crystal, case, theory, remark, result
4H polytype of SiC (P6₃mc) in which nitrogen occupies 1.56% of the carbon sites (7.6×10²⁰ dopants per cm³), "periodic array of neutral dopants, site beside 4 Si (quasi-cubic), at the undoped r2SCAN lattice, site symmetry 3m, no spin-orbit coupling", LAK on r2SCAN geometries, "the same calculation in HSE06 missed its lab check; another form is close in energy, and other methods may prefer it", calculated change in the band gap (undoped host with as many electrons in jellium) -0.019 eV; optical effective mass (undoped host with as many electrons in jellium) 0.432 m_e; unscreened plasma energy (undoped host with as many electrons in jellium) 1.55 eV
"dangling bond on a Si atom back-bonded to three Si, near the interface between SiO₂ and Si-strained Si₀.₇₅Ge₀.₂₅(001)", "0.8 Å into the Si0.75Ge0.25 from interface 2, total charge -1, reaction: Si-H + H in a bond of the channel → bare Si + H2", r²SCAN, one path at one site in one model; the bonds that change differ from those named; the same calculation in HSE06 missed its lab check, "energy of the transition state relative to the neutral dangling bond alone, H2 in the gas and an electron at the conduction edge of Si0.75Ge0.25 0.96 eV"